First-principles data

CuInP2S6 monolayer (CuInP2S6-type), at +1% biaxial strain, relaxed from a polar start, dipole pointing up
functional: GGA-PBEsol
remark: the same calculation in r2SCAN+rVV10 missed its lab check
height of the mobile cation above the layer's middle: 1.364 Å

a-InZnO (In:Zn = 1:1), O atom (neighbours Zn at 1.92 Å (which has 4 O), Zn at 2.02 Å (4 O), Zn at 2.07 Å (4 O), In at 2.16 Å (5 O)), defect-free, quenched sample 1, 1 eV broadening, energy scale calibrated to ZnO's measured peak
functional: r²SCAN with a full core hole
remark: such values missed their lab check; a learned potential made the glass
O K-edge absorption threshold (taken at a cross-section of 0.25 Mb): 532.11 eV
normalized first moment of the O K-edge XAS spectrum over 528–548 eV: 538.26 eV
oxygen K-edge absorption peak energy (1st of 2 peaks): 535.1 eV
O K-edge XAS peak position (peak 2 of 2): 539.1 eV

aqueous equilibrium [GeCl3(OH)2]⁻ + Cl⁻ + H⁺ ⇌ [GeCl4(OH)(H2O)]⁻
functional: ωB97M-V/SMD//B3LYP-D4 with 12 explicit outer waters plus a DLPNO-CCSD(T) correction found without them
remark: not checked against measurements, and ωB97M-V/SMD's mean absolute error on binding constants is 1.8 log units
base-10 logarithm of the equilibrium constant at 25 °C: -4.9

α-cristobalite SiO2(101) slab bearing 4.9 single silanols (≡Si-OH) per square nanometer of surface, band of the Si-O stretch of OH bonded to Si (mixed with the motion of the slab's own bonds; one mode per cell) at the reacting site after the step O-Hf(C5H5)(NMe2)2* → O-HfH(C5H5)(NMe2)* + MeN=CH2 (earlier: HfCp(NMe2)3 binds at O-H and loses NMe2 as HNMe2), 1.6 nm² cell
functional: GGA-PBEsol
remark: the product may have lower forms
average length of the stretching bonds: 1.636 Å

substitutional Ge_(1−x)In_x (Fd-3m, x = 3.12%, [In] = 1.4×10²¹ cm⁻³), periodic array of neutral dopants, at the undoped r2SCAN lattice, no spin-orbit coupling, conduction band edge taken at L
functional: LAK on r²SCAN geometries
remark: not checked against measurements
Fermi energy measured down from the top of the valence band in the dopant-free host with as many holes and a uniform neutralizing background: 0.484 eV

Cu2O(100) with 5.6 bridging OH per 100 Å² (model for the native oxide on copper), reaction C4H12NSi* + H2O → C4H13NOSi + H* at a full inhibitor layer of bis(dimethylamino)dimethylsilane (bound by SiMe2(NMe2)2 + H* → SiC4H12N* + C2H7N; 1.4 per nm²), 1.43 nm² cell
functional: optB88-vdW//r²SCAN+rVV10
remark: r2SCAN+rVV10 missed its lab check on layers' densities and losses
activation barrier relative to the adsorbed state: 1.73 eV
apparent barrier (transition state vs. separated reactants): 1.14 eV
energy change of reaction from isolated reactants to adsorbed products: -0.15 eV
overall reaction energy, separated reactants to separated products: 0.99 eV
E_des of the gaseous product: 1.14 eV

the aqueous cleavage of the Ge-Si bond of GeH(GeH3)(SiH3)-SiH3 (a cluster model of SiGe) by OH⁻, 3 further explicit waters, etchant at 1 mol/L, direct path with no adduct
functional: PBE0-D3(BJ)/SMD//B3LYP-D4
remark: this method missed its lab check; the change with temperature is unreliable; ωB97M-V's barriers for Ge and SiGe are far above those from measured etch rates
log10 of the per-bond transition state theory rate in s⁻¹ at 80 °C in 1 M etchant: -8.1

4H-SiC (space group P63mc), B on C's site, in its lowest form at each charge
functional: DD-r²SCAN
remark: not checked against measurements
minimum principal component of the elastic dipole tensor, charge state -1, Fermi level at the valence band maximum (positive for expansion): 6.4 eV
P2 (principal elastic dipole components ordered P1 ≤ P2 ≤ P3, positive = expansive), q = -1, EF = E_VBM: 6.4 eV
largest eigenvalue of the defect force-dipole tensor at charge -1, with the Fermi level at the valence band edge (positive when the defect expands the lattice): 10.5 eV